Calculated properties

* MoAl (space group Cmcm): HISS (remark: without LO-TO splitting) highest phonon wavenumber at q = 0 (without LO–TO splitting) 416 cm-1
* hcp Fe (space group P63/mmc), +0.75% shear strain between [0001] and [1-100]: DFT (PBEsol) (remark: without LO-TO splitting) highest phonon wavenumber at q = 0 (without LO–TO splitting) 341 cm-1
* Hf$_{3}$MoN$_{4}$ (space group #25): DFT (PBEsol) (remark: without LO-TO splitting) highest phonon wavenumber at q = 0 (without LO–TO splitting) 661 cm-1
* CdBe$_{2}$S$_{2}$Se (space group #44), +1.6% uniaxial strain along [100]: DFT (PBEsol) (remark: without LO-TO splitting) highest phonon wavenumber at q = 0 (without LO–TO splitting) 559 cm-1